Calculated properties

Task: estimate the r2SCAN+rVV10 result for the reaction Sb(CH3)3(g) → Sb(CH3)2* + CH3* (dissociative adsorption; Sb(CH3)2 goes to the As atom and CH3 to the Al atom) at two bonded surface atoms (bare Al and bare As) on pristine AlAs(110) (1.36 nm² surface cell).
Answer: length of the new Sb-As bond in the product 2.65 Å and length of the new C-Al bond in the product 1.96 Å